{"formula": "Li2CuCl3", "sg": "P-3m1", "xc": "DFT (PBEsol)", "formation energy from the elements [eV per atom]": -1.33}
{"formula": "WPtS4", "sg": "P2/m", "xc": "PBE+D3(BJ)", "formation energy from the elements [eV per atom]": -0.41}
{"formula": "ordered K0.5Na0.5LiSe", "sg": "P4mm", "xc": "DFT (PBE)", "formation energy from the elements [eV per atom]": -1.18}
{"formula": "ordered ZnS0.4Se0.2Te0.4", "sg": "C222", "xc": "DFT (PBE)", "formation energy from the elements [eV per atom]": -0.61}
{"formula": "YSc3InN5", "sg": "Cmcm", "xc": "DFT (PBEsol)", "formation energy from the elements [eV per atom]": -1.53}
{"formula": "chromium sulfide bromide", "sg": "Pmmn", "xc": "PBE+D2", "remark": "doubtful: it includes the strain energy of another functional's geometry", "formation energy from the elements [eV per atom]": -0.88}
{"formula": "InAl2Sb3", "sg": "Cm", "case": "Cm order with 50% unlike pairs", "xc": "revPBE", "remark": "doubtful: it includes the strain energy of another functional's geometry", "formation energy from the elements [eV per atom]": -0.16}
{"formula": "wurtzite SnC", "sg": "P63mc", "xc": "PET-MAD-S 1.6 (machine-learned potential)", "formation energy from the elements [eV per atom]": 0.73}
{"formula": "BiTaS4", "sg": "P-6m2", "xc": "DFT (PBEsol)", "remark": "doubtful: it includes the strain energy of another functional's geometry", "formation energy from the elements [eV per atom]": -0.42}
{"formula": "PbGeSi10", "sg": "Cm", "xc": "PET-OMat-S (machine-learned potential)", "formation energy from the elements [eV per atom]": 0.13}
{"formula": "La4MnOS6", "sg": "P63mc", "xc": "DFT-LDA", "remark": "not the ground state; doubtful: it includes the strain energy of another functional's geometry", "formation energy from the elements [eV per atom]": -2.25}
{"formula": "Ta3PtSi4", "sg": "Pm", "xc": "r2SCAN meta-GGA", "remark": "doubtful: it includes the strain energy of another functional's geometry", "formation energy from the elements [eV per atom]": -0.32}